DFT results

1. ZrTi2Al (Amm2, no. 38): r2SCAN largest atomic moment 0.51 μB, magnetisation 0.00 T, size of the spin polarisation at Fermi level 0.00 %
2. Mg3Ir2O9 (R-3c): r2SCAN largest atomic moment 0.92 μB, magnetisation 0.00 T, lead of parallel spins over the best other order -91 meV per magnetic atom
3. Gd2USe5 (Pnma): r2SCAN (remark: the magnetic order is undecided) largest atomic moment 7.01 μB, magnetisation 0.00 T, lead of parallel spins over the best other order -2 meV per magnetic atom
4. AgBi3Ge6O18 (P1, no. 1): r2SCAN largest atomic moment 0.63 μB, magnetisation 0.00 T
5. Co3Al2Si (P4/mmm, no. 123): r2SCAN largest atomic moment 0.69 μB, magnetisation 0.25 T, size of the spin polarisation at Fermi level 62 %, lead of parallel spins over the best other order 13 meV per magnetic atom
6. gadolinium dioxycarbonate (Cmcm, no. 63): r2SCAN largest atomic moment 6.87 μB, magnetisation 0.00 T, lead of parallel spins over the best other order -3 meV per magnetic atom
7. TiGe64 (P-43m, no. 215): r2SCAN largest atomic moment 1.40 μB, magnetisation 0.02 T, size of the spin polarisation at Fermi level 19 %, lead of parallel spins over the best other order 9 meV per magnetic atom
8. Ba3InN (Pm-3m, no. 221): r2SCAN largest atomic moment 0.65 μB, magnetisation 0.00 T, size of the spin polarisation at Fermi level 0.00 %, lead of parallel spins over the best other order -15 meV per magnetic atom
9. La5Si4 (P4_12_12, no. 92): r2SCAN (remark: the magnetic order is undecided) largest atomic moment 0.22 μB, magnetisation 0.09 T, size of the spin polarisation at Fermi level 23 %, lead of parallel spins over the best other order 2 meV per magnetic atom
10. Na4MnO4 (P-1, no. 2): r²SCAN+U (remark: the magnetic order is undecided) largest atomic moment 2.38 μB, magnetisation 0.29 T, lead of parallel spins over the best other order 0.0 meV per magnetic atom
11. CuNb8Mo3O30(O2) (P1, no. 1): r2SCAN (remark: the magnetic order is undecided) largest atomic moment 0.40 μB, magnetisation 0.02 T, lead of parallel spins over the best other order 0.0 meV per magnetic atom
12. VCrGeC (P-3m1, no. 164): r2SCAN largest atomic moment 2.00 μB, magnetisation 0.00 T, size of the spin polarisation at Fermi level 0.00 %, lead of parallel spins over the best other order -71 meV per magnetic atom